Compound	Space group	Case	Theory	Calculated minimum direct band gap [eV]
Be$_4$Se$_3$O	#215	uniaxial ε_[110] = +2%, ε$_⊥$ = 0	SOGGA11-X	4.451